DFT results

[rVV10] monoclinic VSn4Se10 (C2/m, No. 12), isolated sheet, 1 ML: cleavage energy Ecl = 0.40 J m⁻²
[r2SCAN+rVV10] Ru2PtNiAl4 (P4/mmm), (110) surface, 10.6 Å film (remark: doubtful): DOS within ~0.2 eV of EF = 0.427 states/eV per atom
[PBEsol] orthorhombic Al2NP(110) (Pmc2_1, No. 26), 15.1 Å thick film: specific surface energy = 0.92 J m⁻²
[PBEsol] eta-carbide-type Ti4Ni2O: heat of formation = -1.13 eV atom⁻¹
[optPBE-vdW] Y2Pd2In (P4/mbm), Li substituting for Pd, 1 in 12: substitutional energy = 1.69 eV
[PET-OMat-S (machine-learned potential)] cubic TiMnFePt(110) (F-43m, No. 216), 6.4 Å thick film: specific surface energy = 1.91 J m⁻²
[HSE06] monoclinic CrRu5(010) (Cm, No. 8), 8.0 Å thick film: DOS within ~0.2 eV of EF = 0.766 states/eV per atom
[PBEsol] cubic LaYAgAl (F-43m, No. 216): lowest optical phonon frequency at Γ (imaginary shown as negative) = 63.75 cm-1
[HSE06] rhombohedral Ta4TiC5 (R-3m, No. 166), Si_C center (site 2 of 3), on 1 of 20 sublattice sites: DOS within ~0.4 eV of EF = 0.246 states/eV per atom
[vdW-DF3-opt2] monoclinic ordered Hf1.5Zr6.5WP9 (C2, No. 5), dopants far apart (remark: doubtful: it includes the strain energy of another functional's geometry): binding energy Eb of the defect pair (negative for attraction) = 0.180 eV
[r²SCAN] Sb2S3, isolated sheet: calculated largest energy gap near the Fermi level = 1.314 eV, calculated energy separation between the highest filled and lowest empty states = 1.314 eV
[PBEsol] rhombohedral ScCu4P2(11-20) (R-3m, No. 166), 7.8 Å thick film: electron work function = 4.32 eV
[PBEsol] tetragonal Au4Cu4Ge (I4/mmm, No. 139), Cd_Au center, on 1 of 12 sublattice sites: DOS within ~0.4 eV of EF = 0.300 states/eV per atom
[r²SCAN] orthorhombic La2Ir3CuP4 (C222, No. 21), Mn_Ir center (4-fold site), on 1 of 9 sublattice sites: DOS within ~0.4 eV of EF = 0.343 states/eV per atom, spin polarization ratio near the Fermi energy = -2.25 %, total spin magnetic moment of the cell = 4.15 Bohr magnetons, largest single-site spin moment (m_max) = 3.858 Bohr magnetons
[r²SCAN] Ir7SbSi10 (P1), far pair (remark: doubtful: the cells may differ in a second way, such as a distortion that only some of them made, so their differences needn't come from the stated change): DOS within ~0.4 eV of EF = 0.220 states/eV per atom
[B3LYP] rhombohedral Cs4ZnAs2 (R-3m, No. 166): calculated largest energy gap near the Fermi level = 1.707 eV, calculated energy separation between the highest filled and lowest empty states = 1.707 eV
[vdW-DF] CuNiIrS4 (Imma): DOS within ~0.4 eV of EF = 0.550 states/eV per atom
[HSE06] rhombohedral IrAlF6 (R-3, No. 148): cell length a = 4.991 Å, cell length c = 13.13 Å, D_calc = 5.859 g cm⁻³, average distance from each atom to its closest neighbor = 1.832 Å, shortest interatomic distance = 1.807 Å
[PBEsol] Pd8AuZn2 (C2/m), (100) surface, 13.1 Å film: DOS within ~0.2 eV of EF = 0.944 states/eV per atom
[PBEsol] triclinic AgAuAl2STe3 (P1, No. 1): CBM effective mass = 0.09 m_0
[r²SCAN] Ta2Mo (P4/nmm), (001) surface, 9.8 Å film: DOS within ~0.2 eV of EF = 1.051 states/eV per atom
[PBEsol+DMFT] Fe6Co2N, film with its surfaces parallel to the (101) planes, around 8 Å in thickness, indices relative to the ordered structure's axes, outermost Co exchanged for Cu: largest paramagnetic-state d-shell local moment at long times = 2.264 Bohr magnetons, highest instantaneous on-site magnetic moment of the d electrons = 2.601 Bohr magnetons
[HSE06] cubic MnPd7 (Fm-3m, No. 225), Va_Mn^{0} center, palladium-rich, 32 atoms/cell (remark: not the ground state; doubtful: it includes the strain energy of another functional's geometry): energy of formation = 0.26 eV
[SG4] Y4IrTe3 (Cmmm), neutral Y vacancy (next to 1 Ir and 5 Te), 32-atom cell: DOS within ~0.4 eV of EF = 0.572 states/eV per atom
[GAM] tetragonal Li2AgAsS4(100) (I-42m, No. 121), 11.1 Å thick film: calculated min. direct gap = 1.488 eV
[r²SCAN] tetragonal Ru3Ir2NiAl2(110) (P4/mmm, No. 123), 5.8 Å thick film: DOS within ~0.2 eV of EF = 1.034 states/eV per atom
[vdW-DF3-opt1] tetragonal Ag15InSn4 (P4/mmm, No. 123) (remark: doubtful): DOS within ~0.4 eV of EF = 0.335 states/eV per atom
[r²SCAN] tetragonal Zr2NbCN2 (I4/mmm, No. 139): DOS within ~0.4 eV of EF = 0.302 states/eV per atom
[N12-SX] monoclinic CaCdI4 (C2/m, No. 12): calculated largest energy gap near the Fermi level = 3.253 eV, calculated energy separation between the highest filled and lowest empty states = 3.253 eV
[HSE06] rhombohedral KNbO3, Bi_Nb center, on 1 of 7 sublattice sites: calculated largest energy gap near the Fermi level = 3.203 eV, calculated energy separation between the highest filled and lowest empty states = 3.203 eV
[r2SCAN+SOC] hexagonal ordered Sc2CS0.5Se0.5 (P-6m2, No. 187): DOS within ~0.4 eV of EF = 0.067 states/eV per atom
[PBEsol] antiperovskite Ni3InN, Al_In center, on 1 of 8 sublattice sites: substitutional energy = -0.69 eV